- GaGeSe (R-3m), at 600 K: r2SCAN+rVV10 Λ<sub>median</sub> of heat-carrying phonons 43 nm, median speed of heat-carrying phonons 2.1 km/s, median heat-carrier lifetime 20 ps
- coesite (SiO<sub>2</sub>) (C2/c), for T = 300 K: r2SCAN Λ<sub>median</sub> of heat-carrying phonons 35 nm, median speed of heat-carrying phonons 3.7 km/s, median heat-carrier lifetime 9.6 ps
- Ba<sub>4</sub>HfS<sub>6</sub> (R-3c), for T = 300 K: r2SCAN+rVV10 Λ<sub>median</sub> of heat-carrying phonons 36 nm, median speed of heat-carrying phonons 2.2 km/s, median heat-carrier lifetime 13 ps
- ordered Sr<sub>0.5</sub>Ca<sub>0.5</sub>Te<sub>0.5</sub>Se<sub>0.5</sub> (R3m), for T = 600 K: r2SCAN+rVV10 Λ<sub>median</sub> of heat-carrying phonons 12 nm, median speed of heat-carrying phonons 2.0 km/s, median heat-carrier lifetime 5.9 ps
- spinel Cu2GeO4 (I41/amd), at 300 K: r2SCAN Λ<sub>median</sub> of heat-carrying phonons 70 nm, median speed of heat-carrying phonons 3.2 km/s, median heat-carrier lifetime 20 ps
- MgAl2GeN4 (I-42m), at 300 K: r2SCAN Λ<sub>median</sub> of heat-carrying phonons 190 nm, median speed of heat-carrying phonons 5.5 km/s, median heat-carrier lifetime 35 ps
- Au<sub>2</sub>Se (P4/nmm), for T = 300 K: r2SCAN+rVV10 Λ<sub>median</sub> of heat-carrying phonons 8.3 nm, median speed of heat-carrying phonons 1.2 km/s, median heat-carrier lifetime 7.2 ps
- Mg<sub>3</sub>RuO<sub>6</sub> (R-3), for T = 300 K: r2SCAN Λ<sub>median</sub> of heat-carrying phonons 20 nm, median speed of heat-carrying phonons 3.7 km/s, median heat-carrier lifetime 4.7 ps
- HfNF (P21/c), at 600 K: r2SCAN Λ<sub>median</sub> of heat-carrying phonons 2.1 nm, median speed of heat-carrying phonons 3.3 km/s, median heat-carrier lifetime 1.0 ps
- NaPb<sub>2</sub>LaS<sub>4</sub> (I4/mmm), for T = 300 K: r2SCAN+rVV10 Λ<sub>median</sub> of heat-carrying phonons 9.8 nm, median speed of heat-carrying phonons 1.7 km/s, median heat-carrier lifetime 6.2 ps
- BaMn(PO<sub>4</sub>)F<sub>2</sub> (P2<sub>1</sub>/c), for T = 300 K: r2SCAN+U Λ<sub>median</sub> of heat-carrying phonons 4.4 nm, median speed of heat-carrying phonons 2.0 km/s, median heat-carrier lifetime 2.5 ps
- Sr<sub>2</sub>P<sub>2</sub>S<sub>6</sub> (P2<sub>1</sub>/c), for T = 300 K: r2SCAN Λ<sub>median</sub> of heat-carrying phonons 38 nm, median speed of heat-carrying phonons 2.4 km/s, median heat-carrier lifetime 12 ps
- CuCr<sub>2</sub>O<sub>4</sub> (I4<sub>1</sub>/amd), for T = 600 K: r2SCAN+U Λ<sub>median</sub> of heat-carrying phonons 5.9 nm, median speed of heat-carrying phonons 3.6 km/s, median heat-carrier lifetime 1.8 ps
- Zr<sub>2</sub>Te (Pnma), for T = 300 K: r2SCAN Λ<sub>median</sub> of heat-carrying phonons 41 nm, median speed of heat-carrying phonons 2.4 km/s, median heat-carrier lifetime 16 ps
- Nd<sub>2</sub>Cu<sub>2</sub>O<sub>5</sub> (Pbam), for T = 300 K: r2SCAN Λ<sub>median</sub> of heat-carrying phonons 7.0 nm, median speed of heat-carrying phonons 2.5 km/s, median heat-carrier lifetime 2.8 ps
- Ba<sub>3</sub>SrRu<sub>2</sub>O<sub>9</sub> (P-3m1), for T = 300 K: r2SCAN Λ<sub>median</sub> of heat-carrying phonons 7.2 nm, median speed of heat-carrying phonons 2.4 km/s, median heat-carrier lifetime 3.5 ps